NaOsCl5 (C2/c) | r2SCAN+rVV10 | zz component of the Os electric-field-gradient tensor in its principal axis system -18.9 ×10²¹ V/m² | EFG asymmetry parameter η at the Os site 0.60
InGaZnO4(11-20)/PbS(111) | r2SCAN+rVV10 with HSE06 band edges (remark: this method missed its lab check) | E_c(InGaZnO4) - E_c(PbS) 0.27 eV
SnS2 (R-3m), holes | HSE06 with spin–orbit coupling | S (900 K, doping 1e+18 cm⁻³) 842 uV/K | S (900 K, doping 1e+19 cm⁻³) 643 uV/K | S (900 K, doping 1e+20 cm⁻³) 445 uV/K | S (900 K, doping 1e+21 cm⁻³) 250 uV/K
LaMg11Pt (C2/m) | r2SCAN | zz component of the Pt electric-field-gradient tensor in its principal axis system -5.61 ×10²¹ V/m² | EFG asymmetry parameter η at the Pt site 0.55
C11H5AuCl2F5N (P-1) | r2SCAN+rVV10 | zz component of the Au electric-field-gradient tensor in its principal axis system -18.1 ×10²¹ V/m² | EFG asymmetry parameter η at the Au site 0.88
TiCo2Au (P4/mmm) | r2SCAN | zz component of the Au electric-field-gradient tensor in its principal axis system -0.41 ×10²¹ V/m² | EFG asymmetry parameter η at the Au site 0.00 | modulus of the gold nuclear quadrupole coupling e²Qq/h 5.44 MHz | highest pure quadrupole resonance frequency of gold 2.72 MHz
BSeF (R3m), for T = 600 K | r2SCAN+rVV10 | median v_g of heat-carrying phonons along the direction of lowest κ 2.1 km/s
Ni3PdO6 (R3) | r2SCAN+U | Ni RMS displacement per axis at 298 K 0.058 Å | Pd RMS displacement per axis at 298 K 0.049 Å | O RMS displacement per axis at 298 K 0.067 Å
As2TeSe2 (C2/m), point defect F_Se, Wyckoff position 4i (0.14, 0, 0.97) | HSE06 (remark: further charges may be stable) | (-/+) defect level above the top of the valence band 0.91 eV | (-/+) defect level below the bottom of the conduction band 0.08 eV
Ba8BiP4 (C2/m) | r2SCAN+rVV10 | elastic shear modulus 6.8 GPa | elastic modulus (E) 18.0 GPa | A_U 1.2
ScZrMnSi2 (C2/m) | r2SCAN with spin–orbit coupling | Mn orbital moment for magnetization along the b axis 0.014 μB | orbital magnetic moment of zirconium with spins along [0.49 0 1] -0.005 μB | orbital magnetic moment of manganese with spins along [0.49 0 1] 0.012 μB
Sr3CuIrO6 (C2/c) | r2SCAN | modulus of the iridium nuclear quadrupole coupling e²Qq/h 570 MHz | highest pure quadrupole resonance frequency of iridium 299 MHz